DFT results

rhombohedral AgCuNiSn (R-3m, no. 166) was studied in DFT (LDA), where its density of states within about 0.4 eV of the Fermi energy equals 0.427 states/eV per atom.
triclinic BaAg₂ZnF₈ (P-1, no. 2) was studied in DFT-PBEsol, where its density of states within about 0.4 eV of the Fermi energy equals 0.399 states/eV per atom.
A neutral In vacancy (5-fold site) in SrMg2In6 (Immm) (36-atom cell) was studied in DFT (LDA) (remark: doubtful: a label or description may not fit the structure that was computed), where its density of states within about 0.4 eV of the Fermi energy equals 0.402 states/eV per atom.
Within DFT-PBEsol, the (1 1 0) surface plane of cubic VIrCoAl (F-43m, no. 216) (slab thickness = 8.3 Å) is found to have a γ_surf of 2.30 J m-2.
Within DFT-HSE06, tetragonal FeGa₄Al (I4/mcm, no. 140) is found to have a density of states within about 0.4 eV of the Fermi energy of 0.309 states/eV per atom, a spin polarization around the Fermi energy of -27.49 % and a maximum spin magnetic moment on a single atom of 2.469 μB.
Within MGGAC, a thin film exposing the (110) face of MgTi₂Mo (thickness t ≈ 9 Å (ordered-cell indices), Ca substitution at the outermost Mg sites) is found to have a density of states within about 0.2 eV of the Fermi energy of 1.141 states/eV per atom.
The (100) surface of MgZnO2 (P4/nmm) (9.0 Å film) was studied in HISS, where its conduction band minimum below the vacuum level equals 2.82 eV.
Within DFT-HSE06, orthorhombic Sn₃SiO₈ (Immm, no. 71) is found to have a calculated maximum gap around the Fermi energy of 3.388 eV and a calculated E_gap (HOMO-LUMO) of 3.388 eV.
Within r²SCAN+rVV10, a neutral Ni-on-Ga antisite in Ni5GaBi (P4/mmm) (28-atom cell) is found to have a density of states within about 0.4 eV of the Fermi energy of 0.778 states/eV per atom, a spin polarization around the Fermi energy of -32.65 %, a cell spin magnetic moment of 4.252 μB and a maximum spin magnetic moment on a single atom of 0.851 μB.
Within DFT-r2SCAN, hexagonal MgTa₃B₈ (P6/mmm, no. 191) is found to have a unit cell dimension a of 3.076 Å and a unit-cell parameter c of 13.54 Å.
orthorhombic Ag₃Cu₃Pt (Cmcm, no. 63) was studied in DFT-PBEsol (remark: doubtful), where its density of states within about 0.4 eV of the Fermi energy equals 0.297 states/eV per atom.
The (1 0 0) surface plane of monoclinic RuPS (P2₁/c, no. 14) (slab thickness = 16.0 Å) was studied in HISS+SOC, where its calculated Eg^dir equals 1.263 eV.
Bi substituting for Sn (site 2 of 2) in MgSn3 (I4/mmm) (1 in 24) was studied in DFT-PBEsol, where its density of states within about 0.4 eV of the Fermi energy equals 0.501 states/eV per atom.
The (110) surface of MgHfIr2 (P4/mmm) (11.4 Å film) was studied in SCAN+rVV10 (remark: doubtful: it includes the strain energy of another functional's geometry), where its γ_surf equals 2.61 J m-2.
Within HISS+SOC, neutral V_{Se} (next to 1 Pt and 2 Sn) in a sheet of SnPtS₂Se₂ (calculated in a cell of 36 atoms) is found to have a calculated maximum gap around the Fermi energy of 2.010 eV and a calculated E_gap (HOMO-LUMO) of 2.010 eV.
Within HISS, a thin film exposing the (001) face of Rh₄Pd (~14 Å thick ({110} of the parent cubic lattice), outermost Rh replaced by Ir) is found to have a vacuum work function of 5.14 eV.